Within r²SCAN, AgMg5Y (space group Cmcm, No. 63) is found to have a perceptual lightness L* of 88, an a* value of 0.00, a colour coordinate b* of 3 and a chroma (C*_ab) of 3.
Within r²SCAN, GaIn2Mg8 (space group Immm, No. 71) is found to have a perceptual lightness L* of 91, an a* value of 0.00, a colour coordinate b* of -2 and a chroma (C*_ab) of 2.
Within r²SCAN, Ag5AuCa6 (space group Cmmm, No. 65) is found to have a perceptual lightness L* of 84, an a* value of -2, a colour coordinate b* of 11 and a chroma (C*_ab) of 11.
Cr2GeMnN (space group I4/mcm, No. 140) was studied in r²SCAN, where its perceptual lightness L* equals 75, its a* value equals 0.00, its colour coordinate b* equals 1 and its chroma (C*_ab) equals 1.
Within r²SCAN, Ag5Sb (space group Amm2, No. 38) is found to have a perceptual lightness L* of 88, an a* value of 0.00, a colour coordinate b* of 5 and a chroma (C*_ab) of 5.
AgPtRhSn (space group F-43m, No. 216) was studied in r²SCAN, where its perceptual lightness L* equals 75, its a* value equals 0.00, its colour coordinate b* equals 6 and its chroma (C*_ab) equals 6.
Within r²SCAN, Sr2Pd2Pt (space group C2/c) is found to have a perceptual lightness L* of 73, an a* value of 1, a colour coordinate b* of 0.00 and a chroma (C*_ab) of 1.
Within r²SCAN, Ni2CoSe4 (space group Imma) is found to have a perceptual lightness L* of 78, an a* value of 0.00, a colour coordinate b* of 3 and a chroma (C*_ab) of 3.
Al2ScTi (space group P4/mmm, No. 123) was studied in r²SCAN, where its perceptual lightness L* equals 77, its a* value equals 0.00, its colour coordinate b* equals 4 and its chroma (C*_ab) equals 4.
Au6YZn6 (space group Immm, No. 71) was studied in r²SCAN, where its perceptual lightness L* equals 87, its a* value equals -2, its colour coordinate b* equals 3 and its chroma (C*_ab) equals 3.
CeCoGe (space group P4/nmm, No. 129) was studied in r²SCAN, where its perceptual lightness L* equals 73, its a* value equals 5, its colour coordinate b* equals 8 and its chroma (C*_ab) equals 9.
Within r²SCAN, In2Pd2Pt3 (space group C2/m, No. 12) is found to have a perceptual lightness L* of 80, an a* value of 1, a colour coordinate b* of 4 and a chroma (C*_ab) of 4.
Within r²SCAN, P2TiW (space group P-3m1, No. 164) is found to have a perceptual lightness L* of 78, an a* value of 1, a colour coordinate b* of 5 and a chroma (C*_ab) of 6.
Within r²SCAN, AlCa2OSc (space group P4/mmm, No. 123) is found to have a perceptual lightness L* of 77, an a* value of 1, a colour coordinate b* of 6 and a chroma (C*_ab) of 7.
Cu4MnSc (space group F-43m, No. 216) was studied in r²SCAN, where its perceptual lightness L* equals 79, its a* value equals 3, its colour coordinate b* equals 4 and its chroma (C*_ab) equals 5.
Within r²SCAN, AgCaLaMg (space group P4mm, No. 99) is found to have a perceptual lightness L* of 79, an a* value of 1, a colour coordinate b* of 3 and a chroma (C*_ab) of 3.